Computed values

Compound; Symmetry; Functional; Result
ordered ScZrSi0.5Ge1.5As2; Fmm2, orthorhombic; r2SCAN; "D(E) averaged from about 0.4 eV below to about 0.4 eV above E_F 0.494 states/eV per atom; ω_max(Γ) of the simulation cell 259.0 cm⁻¹; mixing enthalpy with respect to P4mm ScZrGe2As2 and P4mm ScZrSi2As2 2.939 meV atom⁻¹"
La2YRh3C6; C2, monoclinic; SevenNet-l3i5 (machine-learned potential); mean atomic volume 14.7 Å^3/atom